First-principles data

AsIn₅N₄ (space group Imm2)
functional: PET-OMat-S (machine-learned potential)
volume: 18.1 Å³/atom

ordered Sn₀.₄₃₇₅Ge₀.₃₇₅Si₀.₁₈₇₅ (space group Pm)
functional: HISS
volume: 26.7 Å³/atom

MgTi2C (space group R-3m)
functional: HSE06
volume: 15.1 Å³/atom

LiScSn₂O₆ (lithium scandium tin oxide) (space group R3)
functional: PET-OMat-S (machine-learned potential)
volume: 11.9 Å³/atom

BeZnSe2 (space group Pmc21)
functional: PET-MAD-S 1.6 (machine-learned potential)
volume: 19.8 Å³/atom

Hg₄PbSeTe₄ (space group R3m)
functional: optB88-vdW
volume: 38.3 Å³/atom

PtPdAgAl intermetallic (space group P4mm)
functional: LDA
volume: 14.4 Å³/atom

SnWO₅ (tin tungsten oxide) (space group Amm2)
functional: HSE06
volume: 13.8 Å³/atom

ZrSc2Al9 (space group P-3m1)
functional: PBEsol
volume: 16.9 Å³/atom

Cs2NaMoF6 (space group Fm-3m)
functional: Hartree-Fock
volume: 18.8 Å³/atom

F₆SiSr (space group Fm3̄m)
functional: SevenNet-0 (machine-learned potential)
volume: 17.7 Å³/atom

Cd₂MgSTe₂ (space group P3m1)
functional: HSE06
volume: 31.0 Å³/atom